Calculated properties

IrCuGa4 in P4/mmm | DFT (PBEsol) | calculated band gap 0.00 eV
Sc2NbGaC in P4/mmm | HISS | calculated band gap 0.00 eV
ordered In0.5Al0.25Ga0.25Te0.25Se0.75 in Cm | hybrid DFT (HSE06) | calculated band gap 1.21 eV
ordered Mg0.5Cd0.25Zn0.25Se in P-4m2, +2% biaxial strain in the (110) plane, other dimensions held | DFT (PBEsol) | calculated band gap 1.38 eV